Simulation summary

When Co₀.₆₄W₀.₁₁B₀.₁₁P₀.₁₄ glass is calculated with DFT (r2SCAN) (remark: a learned potential made the glass), the density is 9.742 g/cm3, the ⟨CN⟩ is 11.7, the avg. bond length is 2.462 angstrom and the formation energy relative to the pure elements is -0.0366 eV per atom.

When Ni₀.₆₂P₀.₀₆N₀.₃₂ glass is calculated with DFT (r2SCAN) (remark: a learned potential made the glass), the density is 6.608 g/cm3, the ⟨CN⟩ is 8.40, the avg. bond length is 2.302 angstrom and the formation energy relative to the pure elements is 0.132 eV per atom.

We ran DFT (r2SCAN) on In₀.₁₈Sb₀.₂Te₀.₅₂S₀.₁ glass (remark: a learned potential made the glass) and found that its static dielectric constant is 28.6.

When Nb₀.₃₆Ge₀.₂₇Si₀.₂₁Ta₀.₁₆O₂.₂₆ glass is calculated with r2SCAN with HSE06's shift (remark: a learned potential made the glass), the calculated Tauc band gap is 4.61 eV and the refractive index at a wavelength of 633 nm is 1.845.

When Hf₀.₅₅Si₀.₂₆Al₀.₁₉O₁.₉₀₅ glass is calculated with r2SCAN with HSE06's shift (remark: a learned potential made the glass), the calculated Tauc band gap is 5.85 eV and the refractive index at a wavelength of 633 nm is 1.859.

When Al₀.₈Mg₀.₁₄Zr₀.₀₆O₁.₄₆ glass is calculated with DFT (r2SCAN) (remark: a learned potential made the glass), the static dielectric constant is 9.67.

We ran DFT (r2SCAN) on Si₀.₇₆Na₀.₂₄O₁.₆₄ glass (remark: a learned potential made the glass) and found that its static dielectric constant is 5.13.

We ran DFT (r2SCAN) on Hf₀.₈₈Zr₀.₁₂Ox glass (remark: a learned potential made the glass) and found that its static dielectric constant is 20.3.

We ran r2SCAN with HSE06's shift on Ge₀.₁₄Se₀.₅₈S₀.₂₈ glass (remark: a learned potential made the glass; this method failed a lab check: Tauc gap, between like materials) and found that its calculated Tauc band gap is 1.92 eV.

We ran r2SCAN+rVV10 on BaAlSiBOxNy glass (Ba:Al:Si:B = 39:33:18:10, O:N = 66:34) (remark: a learned potential made the glass) and found that its avg. bond length is 2.327 angstrom and its formation energy relative to the pure elements is -2.45 eV per atom.

We ran r2SCAN+D3 on Ge₀.₀₆As₀.₃₇Sb₀.₁₇Te₀.₁₈Se₀.₂₂ glass (remark: a learned potential made the glass) and found that its energy of formation (E_form) is 0.0135 eV per atom.

We ran DFT (r2SCAN) on amorphous Hf75Al25 oxynitride with 28% N (remark: a learned potential made the glass) and found that its static dielectric constant is 21.1.

We ran r2SCAN+rVV10 on amorphous Si91Al9 oxynitride with 77% N (remark: a learned potential made the glass) and found that its density is 3.011 g/cm3, its Young modulus is 227 GPa, its mean cation coordination number is 4.03, its avg. bond length is 1.734 angstrom and its formation energy relative to the pure elements is -1.46 eV per atom.

When La₀.₃₅Ti₀.₃₅Nb₀.₃O₁.₉₇₅ glass is calculated with r2SCAN+rVV10 (remark: a learned potential made the glass), the density is 5.161 g/cm3, the Young modulus is 94.6 GPa, the mean cation coordination number is 6.38, the avg. bond length is 2.205 angstrom and the formation energy relative to the pure elements is -3.38 eV per atom.

When Si₀.₇₄La₀.₂₆O₁.₈₇ glass is calculated with a learned potential, the density is 3.324 g/cm3, the total atom concentration is 66.20 atoms/nm³ and the mean cation coordination number is 4.724.

We ran r2SCAN with HSE06's shift on Zr₀.₇Sr₀.₃O₁.₇ glass (remark: a learned potential made the glass) and found that its calculated Tauc band gap is 5.24 eV and its refractive index at a wavelength of 633 nm is 2.040.

We ran r2SCAN+rVV10 on Hf₀.₈₆Ti₀.₀₉Al₀.₀₅O₁.₉₇₅ glass (remark: a learned potential made the glass) and found that its density is 8.936 g/cm3, its Young modulus is 153 GPa, its mean cation coordination number is 6.33, its avg. bond length is 2.085 angstrom and its formation energy relative to the pure elements is -3.68 eV per atom.

We ran DFT (r2SCAN) on Si₀.₆₁B₀.₃Zr₀.₀₉O₁.₈₅ glass (remark: a learned potential made the glass) and found that its static dielectric constant is 4.23.

When As₀.₂₂Sb₀.₂₂Te₀.₃₂Se₀.₂₄ glass is calculated with r2SCAN with HSE06's shift (remark: a learned potential made the glass; this method failed a lab check: Tauc gap, between like materials), the calculated Tauc band gap is 0.882 eV.

We ran r2SCAN+rVV10 on Si₀.₁₅Se₀.₈₅ glass (remark: a learned potential made the glass) and found that its density is 3.789 g/cm3, its Young modulus is 11.3 GPa, its ⟨CN⟩ is 2.30, its avg. bond length is 2.324 angstrom and its formation energy relative to the pure elements is -0.135 eV per atom.

We ran r2SCAN+rVV10 on Ge₀.₂₁Te₀.₂₄Se₀.₅₅ glass (remark: a learned potential made the glass) and found that its density is 4.594 g/cm3, its Young modulus is 13.8 GPa, its ⟨CN⟩ is 2.45, its avg. bond length is 2.467 angstrom and its formation energy relative to the pure elements is -0.0928 eV per atom.

When Ge₀.₃₇As₀.₂₂Te₀.₁₆S₀.₂₅ glass is calculated with r2SCAN with HSE06's shift (remark: a learned potential made the glass), the refractive index at a wavelength of 1550 nm is 3.829.

We ran r2SCAN with HSE06's shift on Ge₀.₀₉As₀.₂₆Te₀.₆₅ glass (remark: a learned potential made the glass) and found that its refractive index at a wavelength of 1550 nm is 4.386.

We ran r2SCAN+rVV10 on amorphous Ta65Al20Hf15 oxide (remark: a learned potential made the glass) and found that its density is 7.001 g/cm3, its Young modulus is 96.2 GPa, its mean cation coordination number is 5.40, its avg. bond length is 1.953 angstrom and its formation energy relative to the pure elements is -3.14 eV per atom.

When As₀.₀₉Sb₀.₃₁Se₀.₆ glass is calculated with r2SCAN+rVV10 (remark: a learned potential made the glass), the density is 5.048 g/cm3, the Young modulus is 18.7 GPa, the ⟨CN⟩ is 2.53, the avg. bond length is 2.597 angstrom and the formation energy relative to the pure elements is -0.154 eV per atom.

When Si₀.₅₇B₀.₃₇Ge₀.₀₆O₁.₈₁₅ glass is calculated with DFT (r2SCAN) (remark: a learned potential made the glass), the static dielectric constant is 3.70.

When Fe₀.₅₅Hf₀.₁₁Ni₀.₁₁B₀.₂₃ glass is calculated with DFT (r2SCAN) (remark: a learned potential made the glass), the density is 8.775 g/cm3, the ⟨CN⟩ is 12.0, the avg. bond length is 2.510 angstrom and the formation energy relative to the pure elements is -0.0797 eV per atom.

We ran r2SCAN+rVV10 on amorphous C58H42 at 2.166 g/cm³ (remark: a learned potential made the glass) and found that its Young modulus is 230 GPa, its ⟨CN⟩ is 3.53, its avg. bond length is 1.485 angstrom, its formation energy relative to the pure elements is 0.192 eV per atom and its pressure P is 17 GPa.

We ran r2SCAN+rVV10 on Ge₀.₁₇Te₀.₀₆Se₀.₅₇S₀.₂ glass (remark: a learned potential made the glass) and found that its density is 3.908 g/cm3, its Young modulus is 12.6 GPa, its ⟨CN⟩ is 2.35, its avg. bond length is 2.345 angstrom and its formation energy relative to the pure elements is -0.0772 eV per atom.

We ran r2SCAN+rVV10 on Bi₀.₆₇Nb₀.₂₄Ti₀.₀₉O₁.₇₈₅ glass (remark: a learned potential made the glass) and found that its density is 7.266 g/cm3, its Young modulus is 50.5 GPa, its mean cation coordination number is 5.38, its avg. bond length is 2.181 angstrom and its formation energy relative to the pure elements is -1.99 eV per atom.

When Ta₀.₇₇Ti₀.₁₇Hf₀.₀₆O₂.₃₈₅ glass is calculated with DFT (r2SCAN) (remark: a learned potential made the glass), the static dielectric constant is 19.1.

We ran r2SCAN with HSE06's shift on In₀.₄₁Zn₀.₄Hf₀.₁₉O₁.₃₉₅ glass (remark: a learned potential made the glass) and found that its refractive index at a wavelength of 633 nm is 2.082.